compound & space group & system & theory & result \\
\hline
AlGaNSb & No. 160 & - & PET-OMat-S (machine-learned potential) & lowest optical phonon at the zone centre (negative if imaginary) 35.54 cm⁻¹ \\
La2LiNiSb4 & No. 115 & - & PET-OMat-S (machine-learned potential) & bulk modulus 61 GPa \\
TiVP4O14 & P1 & +2% biaxial strain in the (001) plane & DFT (PBEsol) & largest spin moment on one atom 0.985 μB \\
CaMg3O8 & No. 148 & - & DFT (LDA) & energy of formation -2.12 eV per atom \\
ScAl2P3 & P-6m2 & - & DFT (LDA) & theoretical band gap 0.00 eV \\
B5GaN3P3 & No. 156 & under 4.5 GPa & r2SCAN+D3(BJ) & density of states within about 0.4 eV of the Fermi level 0.093 states/eV per atom \\
Ag2FeO3Rb & No. 62 & - & PBE+U & volume 16.3 Å³ per atom \\
ordered WTe1.5S0.5 & - & 2D sheet, strained +1.5% along both in-plane axes & PET-OMat-S (machine-learned potential) & energy relative to the unstrained cell 5.381 meV/atom; mean in-plane stress, positive in tension 1.627 N/m \\